According to PBEsol on HSE06 geometries, the Mg_Al–Mg_Al complex in wurtzite aluminum nitride in No. 186 (charge -1, spin 1/2, about Cs symmetry, nucleus: N with 3 Al at 1.84 to 1.87 Å and 1 Mg at 2.01 Å, 3.23 Å from the atom with the most spin, mean of 2 alike) has a ¹⁴N Fermi contact hyperfine constant of 1.48 MHz, a ¹⁴N dipolar HFCC A_dip (A∥ = A_iso + 2A_dip) of 2.85 MHz, a quadrupolar coupling constant CQ for nitrogen-14 of -0.38 MHz and a net spin within the atom's Voronoi cell of 0.057 electrons. According to hybrid DFT (HSE06), the B_Ga–Ga_i complex in α-gallium nitride (charge 0, spin 1/2, about Cs symmetry, nucleus: N with 4 Ga at 1.91 to 1.98 Å, 2.66 Å from the atom with the most spin, mean of 2 alike) has a ¹⁴N Fermi contact hyperfine constant of 3.26 MHz, a ¹⁴N dipolar HFCC A_dip (A∥ = A_iso + 2A_dip) of 0.57 MHz, a quadrupolar coupling constant CQ for nitrogen-14 of -0.97 MHz, an electric field gradient asymmetry parameter of 0.55, a net spin within the atom's Voronoi cell of 0.010 electrons and a net s-electron spin within the atom's projector augmented-wave sphere of 0.001 electrons. According to PBEsol on HSE06 geometries, Mg on B's site next to N on B's site in h-BN in P63/mmc (at the measured lattice, charge +2, spin 1/2, about C1 symmetry, nucleus: N with 3 B at 1.43 to 1.45 Å, 2.4 Å from the atom with the most spin) has a ¹⁴N Fermi contact hyperfine constant of 5.65 MHz, a ¹⁴N dipolar HFCC A_dip (A∥ = A_iso + 2A_dip) of 2.63 MHz, a quadrupolar coupling constant CQ for nitrogen-14 of 0.35 MHz and a net spin within the atom's Voronoi cell of 0.045 electrons.